DFT results

gaseous IrCp(CO)(NH3), name: ammine(carbonyl)(cyclopentadienyl)iridium by ωB97M-V without VV10//ωB97X-D3(BJ) (remark: not checked against measurements) → mean static electronic polarizability ⟨α⟩ 17.3 Å³
bare anatase TiO2(101), ordered monolayer of the phosphonic acid C12H11O3P (R-PO(OH)2 → RPO3H* + H*, R = biphenyl-4-yl, H* on a surface anion) by BEEF-vdW on rev-vdW-DF2 geometries (remark: not checked against measurements; a small difference, which magnifies errors; at one density or more, not every molecule is bonded to the surface; at one density or more, protons moved, so the layer isn't quite the equation's product) → ΔE per added molecule (3.45 → 5.17 molecules/nm², ΔE < 0 favorable) 1.4 eV
InGaZnO4 (amorphous, quench rate = 3 K/ps), O atom (bonded to 2 In, 1 Ga and 1 Zn at 1.95 to 2.15 Å), undefected host, quenched structure no. 4 by HSE06 on r2SCAN geometries (remark: such values missed their lab check; a learned potential made the glass) → ¹⁷O QCC (C_Q) 2.17 MHz
amorphous silicon oxycarbide with 9% C and no H (modelled as Si42C10O64), reaction Si-O + HCl → Si-Cl + H-O of one molecule with one Si-O bond, at one 1.7 Å bond picked for a low transition state, with the attacked Si bonded to 3 O and 1 C, and the leaving O to 2 Si at an angle of 125° to the bond by PBE0-D3(BJ) on r2SCAN+rVV10 geometries (remark: the same calculation in r2SCAN+rVV10 missed its lab check on reaction energies; the glass is a bond-switching model) → ΔE_rxn (vs. free molecule + empty glass, negative = favourable) -1.14 eV
fourth transition state in the aqueous cleavage of the Si-O bond of Si(OH)3-OAl(OH)2(H2O) (a cluster model of a silicate of Al) by HF, 3 further explicit waters, etchant at 1 mol/L, associative path; at this point: 2 H transfers by ωB97M-V/SMD//B3LYP-D4 → WBI(Si–O_leaving) 0.44, IAO atomic charge at the Si centre 1.93 e, IAO atomic charge on the departing O atom -0.88 e
perovskite SrTiO3/BaTiO3 (001) superlattice, 3 and 1 cation planes in turn, stress-free, space group Pc, pseudocubic axes a ≤ b by DFT (PBEsol) (remark: not checked against measurements; omits the quantum motion that keeps real SrTiO3 non-polar) → mean polar off-centring of titanium along the a axis 0.065 angstrom, site-averaged Ti polar displacement δ_b 0.065 angstrom, site-averaged Ti polar displacement δ_c 0.064 angstrom
Cu (111), bare, reaction Ta(NMe2)5 → C10H29N5Ta* + H* (by C-H scission; Ta(NMe2)5 = pentakis(dimethylamido)tantalum) at a full inhibitor layer of acetylacetone (enol) (bound by Hacac → C5H7O2* + ½ H2; 2.7 per nm²), less one molecule per cell,, surface cell area 1.48 nm², p = 10 Pa by transition-state theory on rev-vdW-DF2//r2SCAN+rVV10 (remark: not checked against measurements; a product has no bond to the surface, and might desorb; an unconfirmed saddle; assumes that the H is carried off; the inhibitors move aside, over an unknown barrier; with estimated vibrations) → log10 of the net rate per site in s⁻¹ at 150 °C, ignoring competing reactions 1.0, log10 of the net rate per site in s⁻¹ at 250 °C, ignoring competing reactions 0.5, log10 of the net rate per site in s⁻¹ at 350 °C, ignoring competing reactions 0.1
amorphous Si3N4 with 4.3×10¹⁴ cm⁻² NH2 and 4.3×10¹⁴ cm⁻² NH, reaction [C5H7O2]* + Hf(OtBu)4 → OtBu* + [C5H7O2]Hf(OtBu)3 (Hf(OtBu)4 = tetrakis(tert-butoxo)hafnium) at a full inhibitor layer of acetylacetone (enol) (bound by Hacac + NH2* → C5H7O2* + NH3; 3.4 per nm²), surface cell area 1.16 nm², p = 10 Pa by transition-state theory on HSE06-D3(BJ)//r2SCAN+rVV10 (remark: not checked against measurements; crowded by its periodic images; from a constrained structure, not a true saddle; its edge-sharing tetrahedra may be unusually reactive; one patch of a glass that a learned potential made; the final products' energy is unknown; the slab has a lower form; with estimated vibrations) → log10 of the net rate per site in s⁻¹ at 150 °C, ignoring competing reactions -85.2, log10 of the net rate per site in s⁻¹ at 250 °C, ignoring competing reactions -70.3, log10 of the net rate per site in s⁻¹ at 350 °C, ignoring competing reactions -60.1
bulk crystalline Al2O3 (R-3c), etch reaction 1/2 Al2O3(s) + 3 HCl(g) + PMe3(g) → AlCl3(PMe3)(g) + 1.5 H2O(g) by ωB97M-V//r2SCAN+rVV10 (remark: only r2SCAN+rVV10 has a lab check's verdict) → overall ΔE per removed atom 0.04 eV
gas-phase electron-impact dissociative ionization e + GaF(NH2) → GaF⁺ + NH2 + 2e by PBE0-D3(BJ)//ωB97X-D3(BJ) (remark: not checked against measurements) → thermochemical onset at 0 K 11.70 eV
reaction of adsorbed RhCl3 with adsorbed Al to form adsorbed RhCl2 and adsorbed AlCl on Al/Rh-terminated RhAl(110) by RPBE//rev-vdW-DF2 (remark: a lower minimum lies just before the saddle; no saddle was found on the path; the top lies below the separated reactants or products) → proposed-path barrier height with the reactants adsorbed far apart as the zero of energy -0.65 eV
gaseous SnH2(C2H4) by PBE0-D3(BJ) → total dipole moment 2.11 D, ε_HOMO -6.11 eV, calculated HOMO-LUMO energy gap 4.61 eV, zero-point vibrational correction 170.7 kJ mol⁻¹, absolute entropy at 298 K (standard state) 316 J/(mol K), harmonic IR peak position of the most intense band 1741 cm-1